DFT results

compound & space group & case & functional & result \\
\hline
KBiSSe & P2/m, monoclinic & - & HSE06 & energy relative to the R3m order with 33% unlike pairs 7.724 meV/atom \\
CrCu3 & I4/mmm & - & PBEsol & density of states within about 0.4 eV of the Fermi level 0.391 states/eV per atom; shear modulus (Hill average) 67.99 GPa; Young's modulus (Hill average) 177.4 GPa; largest spin moment on one atom 3.066 μB; Poisson's ratio (Hill average) 0.305; longitudinal speed of sound in a polycrystal 5.364 km/s \\
ordered AuInTe$_{1.5}$S$_{0.5}$ & C2, monoclinic & - & AK13 & computed band gap 0.64 eV \\
ZrMoS$_2$Te$_2$ & P3m1, trigonal & - & rev-vdW-DF2 & volume 23.5 Å³/atom \\
tungsten diarsenide (WAs$_2$) & Cmc2$_1$, orthorhombic & uniaxial [001] strain of -1.5% & r2SCAN & longest distance from As to its first shell of neighbours 2.613 Å; mean transverse strain 0.389 % \\
ordered Ba$_{0.5}$Ca$_{0.5}$AgAs & P$\bar{3}$m1, trigonal & - & PET-OMat-S (machine-learned potential) & lowest optical phonon at the zone centre (negative if imaginary) 35.22 cm⁻¹ \\
Pd3AuSn2Sb6 & R-3 & - & MACE-MPA-0 (machine-learned potential) & volume 24.3 Å³/atom \\
BaAg$_2$GeS$_3$Se & P2$_1$, monoclinic & -3% isotropic strain within the (100) plane & HSE06 & volume 24.5 Å³/atom \\
In3BN2P2 & P3m1 & -2.4% biaxial strain in the (0001) plane & r2SCAN & volume 16.5 Å³/atom \\
UAg$_2$Si$_2$ & I4/mmm, tetragonal & - & PBEsol & density 9.601 g/cm³; mean distance to the nearest neighbour 2.551 Å; lattice constant a 4.019 Å; lattice constant c 10.92 Å; mean distance from the Ag site to its 4 nearest neighbours 2.561 Å \\
SmSb2O4Cl & P4/mmm & - & HSE06 & computed band gap 0.00 eV \\
Sc$_4$MoIr$_3$ & I4/mmm, tetragonal & - & r2SCAN & density of states within about 0.2 eV of the Fermi level 0.654 states/eV per atom \\